Simulation summary

optB88-vdW run on AlP3 in R-3m finished: calculated band gap = 0.00 eV
TPSS run on AlBP2 in P3m1, trigonal, external pressure of 5 GPa finished: calculated band gap = 0.46 eV